DFT results

formula & method & remark & result \\
\hline
film of NiSi on Ga2AsSb(110) & r²SCAN with HSE06 band edges & this method failed a lab check: a barrier's change between two contacts on one III–V crystal; this method failed a lab check: a barrier's change between two nitrides or other such compounds on Si or Ge & electron barrier 0.0183 eV; hole barrier 0.393 eV \\
Ga on Si(110) & r2SCAN & - & interface energy 0.810 J/m² \\
Fm-3m Li2O(111) on I4/mmm Bi2O2Se(101), fit 2 & r²SCAN+rVV10 with HSE06 band edges & - & valence offset (film less substrate) -1.48 eV; conduction offset (film less substrate) 4.23 eV \\
Pna21 ZnSiN2(010) on F-43m AlP(110) & r²SCAN+rVV10 with HSE06 band edges & - & valence offset (film less substrate) -1.24 eV; conduction offset (film less substrate) 1.38 eV \\